Simulation summary

## TlMnF4 (C2/c, #15)
PBE results
total magnetic moment per atom: 0.67 μB/atom

## Rh2Si (Pnma)
r²SCAN results
cell volume per atom: 13.1 A^3/atom

## KCoPdF6 (P2/m, #10)
r2SCAN+U results
E_form: -2.13 eV per atom

## CdPdF4 (I4/mcm, #140)
r²SCAN results
total magnetic moment per atom: 0.00 μB/atom

## Ga2B3P5O20 (C2, #5)
r²SCAN results
E_form: -2.40 eV per atom

## RbCrBr3 (Pm-3m)
r2SCAN+rVV10 results
ρ: 4.37 g/cm3
E_coh: 3.22 eV per atom
DOS at the Fermi level: 0.166 per eV per atom

## Ag2FeSiS4 (Pc, #7)
r2SCAN+rVV10 results
cell volume per atom: 20.5 A^3/atom

## IrCuB (Fdd2)
r²SCAN results
elastic shear modulus: 72 GPa
Young's modulus (Y): 193 GPa

## MnSb2 (I212121, #24)
r2SCAN+rVV10 results
ρ: 5.91 g/cm3
decomposition energy ΔEd (compound minus competing phases): 201 meV per atom
E_coh: 2.98 eV per atom

## Mn3Fe2O2F8 (P21, #4)
r2SCAN+U results
computed minimum vertical gap between the valence and conduction bands: 1.87 eV

## ScRhB4 (Cmmm)
PBE results
cell volume per atom: 9.5 A^3/atom

## LiSb3O8 (C2/m, #12)
LDA results
ρ: 6.21 g/cm3

## Zn2AlAsTe2 (P3m1, #156)
HSE06 with spin-orbit coupling results
computed band-gap energy: 1.45 eV

## Sr4AuN2Cl (P2/m, #10)
r²SCAN results
cell volume per atom: 23.7 A^3/atom

## delafossite AgCoO2 (R-3m, #166)
PBE results
elastic shear modulus: 54 GPa
Young's modulus (Y): 146 GPa

## TlAgS2 (I-42d, #122)
HSE06 results
computed minimum vertical gap between the valence and conduction bands: 0.39 eV